First-principles data

GGA-PBEsol predicts that RuCu3Ga5 (space group I-4m2) has a formation energy from the elements of 0.03 eV/atom. HSE predicts that TiCoNi2Al4 (space group #123) (remark: doubtful: it includes the strain energy of another functional's geometry) has a formation energy from the elements of -0.47 eV/atom. r²SCAN gives MnVSe3 (space group #11) (remark: doubtful: it includes the strain energy of another functional's geometry) a formation energy from the elements of -0.84 eV/atom. WC predicts that Sr3Ga3Si2SbO14 (space group P321) (remark: doubtful: it includes the strain energy of another functional's geometry) has a formation energy from the elements of -2.48 eV/atom. GGA-PBEsol predicts that ZrSe (space group #189) has a formation energy from the elements of -1.08 eV/atom. GGA-PBE gives Ho3MnCrSe7 (space group #173) a formation energy from the elements of -1.52 eV/atom. PET-OMat-S (machine-learned potential) gives UPtSn (space group P-62m) a formation energy from the elements of -0.50 eV/atom. r²SCAN predicts that BaPb2Nb2O8 (space group #160) has a formation energy from the elements of -2.50 eV/atom.